Computed values

the reaction SiCl3F* → SiCl3* + F* on Si-terminated CoSi2(111) was studied in rev-vdW-DF2 (remark: this method missed its lab check), where its activation barrier relative to the adsorbed reactant equals 1.25 eV and its E_TS − E(gas-phase reactant) equals 0.86 eV.
Within RPBE//rev-vdW-DF2, the reaction Ta((CH3)3CN)(N(CH3)2)2* → Ta(N(CH3)2)2* + (CH3)3CN* on Al-terminated Al3Ta(110) (remark: the saddle has no imaginary mode on a rigid slab) is found to have an activation barrier relative to the adsorbed reactant of 1.49 eV.
CHC* → C2* + H* on Ir(111) was studied in rev-vdW-DF2 (remark: this method missed its lab check), where its activation barrier relative to the adsorbed reactant equals 1.44 eV.
Within r2SCAN+rVV10//rev-vdW-DF2, HCHO* → CH2* + O* on Pt(111) (remark: the same calculation in rev-vdW-DF2 missed its lab check) is found to have an activation barrier relative to the adsorbed reactant of 1.54 eV and an E_TS − E(gas-phase reactant) of 0.50 eV.
Within rev-vdW-DF2, the reaction Ru(CH3)Cp(CO)* → RuCp(CO)* + CH3* on Ru(0001) (remark: this method missed its lab check) is found to have an activation barrier relative to the adsorbed reactant of 0.05 eV.
the reaction C2H6* → C2H5* + H* on Mo(111) was studied in rev-vdW-DF2 (remark: this method missed its lab check), where its activation barrier relative to the adsorbed reactant equals 0.55 eV and its E_TS − E(gas-phase reactant) equals 0.25 eV.
Within rev-vdW-DF2, the reaction TiCpN* → TiN* + (Cp)* on N/Ti-terminated TiN(100) (remark: this method missed its lab check) is found to have an activation barrier relative to the adsorbed reactant of 1.58 eV.
Within RPBE//rev-vdW-DF2, the reaction Rh(CH2CHCHCH2)(Cp)* → Rh(Cp)* + CH2CHCHCH2* on Rh(211) (remark: DFT didn't follow the whole path) is found to have an activation barrier relative to the adsorbed reactant of 0.06 eV and an E_TS − E(gas-phase reactant) of -1.20 eV.
Within optB88-vdW//rev-vdW-DF2, CH2CHC* → CHCHC* + H* on Si-terminated HfSi(210) (b < c < a) (remark: the same calculation in rev-vdW-DF2 missed its lab check) is found to have an activation barrier relative to the adsorbed reactant of 1.13 eV.
the reaction CO2* → CO* + O* on Si-terminated Mo3Si(110) was studied in RPBE//rev-vdW-DF2 (remark: the reactant is unbound in this method, so this means little), where its activation barrier relative to the adsorbed reactant equals 0.15 eV.
Within r2SCAN+rVV10//rev-vdW-DF2, bond cleavage in Ta(NH3)* yielding Ta(NH2)* + H* on ε-TaN(10-11) terminated by N atoms (remark: the same calculation in rev-vdW-DF2 missed its lab check; the barrier may be too low, as DFT didn't follow the whole path) is found to have an activation barrier relative to the adsorbed reactant of 0.33 eV.
Within r2SCAN+rVV10//rev-vdW-DF2, the Co(0001)-mediated dissociation BHN(C(CH3)(NCH(CH3)2))(CH(CH3)2)_ad → BN(C(CH3)(NCH(CH3)2))(CH(CH3)2)_ad + H_ad (remark: the same calculation in rev-vdW-DF2 missed its lab check; its magnetic state may differ from rev-vdW-DF2's) is found to have an activation barrier relative to the adsorbed reactant of 0.69 eV.